Calculated properties

Sm2SCl4 (C2/c) by r2SCAN -> B/G 2.29, P-wave velocity V$_P$ 4.28 km/s, shear sound velocity 2.25 km/s, mean sound speed 2.51 km/s, θ$_D$ 258 K, minimum lattice thermal conductivity 0.58 W/mK
tetragonal As4 Be1 Sn2 Zn1 (I$\bar{4}$2m) by r2SCAN -> B/G 1.62, P-wave velocity V$_P$ 4.74 km/s, shear sound velocity 2.76 km/s, mean sound speed 3.06 km/s, θ$_D$ 317 K, minimum lattice thermal conductivity 0.69 W/mK
hexagonal ordered NiIn$_{0.5}$Ga$_{0.5}$ (P6$_3$/mmc) by r2SCAN (remark: metallic, and in good metals electrons carry most of the heat) -> B/G 2.00, P-wave velocity V$_P$ 5.13 km/s, shear sound velocity 2.81 km/s, mean sound speed 3.13 km/s, θ$_D$ 385 K, minimum lattice thermal conductivity 1.0 W/mK
orthorhombic Ga9 Y3 Zn2 (Immm) by r2SCAN (remark: metallic, and in good metals electrons carry most of the heat) -> B/G 1.75, P-wave velocity V$_P$ 4.66 km/s, shear sound velocity 2.65 km/s, mean sound speed 2.95 km/s, θ$_D$ 333 K, minimum lattice thermal conductivity 0.80 W/mK
SrH2 (P63/mmc) by r2SCAN -> B/G 1.54, P-wave velocity V$_P$ 4.63 km/s, shear sound velocity 2.73 km/s, mean sound speed 3.03 km/s, θ$_D$ 375 K, minimum lattice thermal conductivity 0.97 W/mK
CeIr2Si2 (P4/nmm) by r2SCAN (remark: metallic, and in good metals electrons carry most of the heat) -> B/G 2.20, P-wave velocity V$_P$ 5.02 km/s, shear sound velocity 2.67 km/s, mean sound speed 2.98 km/s, θ$_D$ 345 K, minimum lattice thermal conductivity 0.87 W/mK
cubic As1 Co1 V6 (Pm$\bar{3}$) by r2SCAN (remark: metallic, and in good metals electrons carry most of the heat) -> B/G 2.12, P-wave velocity V$_P$ 6.83 km/s, shear sound velocity 3.68 km/s, mean sound speed 4.11 km/s, θ$_D$ 523 K, minimum lattice thermal conductivity 1.4 W/mK
monoclinic AgC$_{12}$N$_2$H$_8$Cl (C2) by r²SCAN+rVV10 -> B/G 2.78, P-wave velocity V$_P$ 3.49 km/s, shear sound velocity 1.72 km/s, mean sound speed 1.93 km/s, θ$_D$ 264 K, minimum lattice thermal conductivity 0.81 W/mK
orthorhombic Mn1 W1 Zr1 (Imma) by r2SCAN (remark: metallic, and in good metals electrons carry most of the heat) -> B/G 2.14, P-wave velocity V$_P$ 5.05 km/s, shear sound velocity 2.71 km/s, mean sound speed 3.02 km/s, θ$_D$ 351 K, minimum lattice thermal conductivity 0.88 W/mK
hexagonal Mo3 S6 Se2 W1 (P$\bar{6}$m2) by r²SCAN+rVV10 -> B/G 1.43, P-wave velocity V$_P$ 4.23 km/s, shear sound velocity 2.55 km/s, mean sound speed 2.82 km/s, θ$_D$ 316 K, minimum lattice thermal conductivity 0.74 W/mK
monoclinic Se4 Sn2 Zn1 (C2) by r²SCAN+rVV10 -> B/G 2.30, P-wave velocity V$_P$ 3.08 km/s, shear sound velocity 1.61 km/s, mean sound speed 1.81 km/s, θ$_D$ 176 K, minimum lattice thermal conductivity 0.38 W/mK
Yb6Cu23 (Fm-3m) by r2SCAN (remark: metallic, and in good metals electrons carry most of the heat) -> B/G 2.49, P-wave velocity V$_P$ 3.92 km/s, shear sound velocity 2.01 km/s, mean sound speed 2.25 km/s, θ$_D$ 272 K, minimum lattice thermal conductivity 0.73 W/mK
hexagonal Co1 Si2 Zr6 (P$\bar{6}$2m) by r2SCAN (remark: metallic, and in good metals electrons carry most of the heat) -> B/G 2.31, P-wave velocity V$_P$ 5.60 km/s, shear sound velocity 2.93 km/s, mean sound speed 3.28 km/s, θ$_D$ 365 K, minimum lattice thermal conductivity 0.89 W/mK
monoclinic As1 Cu1 O6 Sb1 (C2/c) by r2SCAN -> B/G 2.11, P-wave velocity V$_P$ 5.67 km/s, shear sound velocity 3.06 km/s, mean sound speed 3.41 km/s, θ$_D$ 459 K, minimum lattice thermal conductivity 1.3 W/mK
NaYbS2 (R-3m) by r2SCAN -> B/G 1.54, P-wave velocity V$_P$ 4.28 km/s, shear sound velocity 2.53 km/s, mean sound speed 2.80 km/s, θ$_D$ 297 K, minimum lattice thermal conductivity 0.66 W/mK
monoclinic Ba5 I3 P5 (C2/m) by r²SCAN+rVV10 (remark: metallic, and in good metals electrons carry most of the heat) -> B/G 2.04, P-wave velocity V$_P$ 3.40 km/s, shear sound velocity 1.85 km/s, mean sound speed 2.07 km/s, θ$_D$ 188 K, minimum lattice thermal conductivity 0.37 W/mK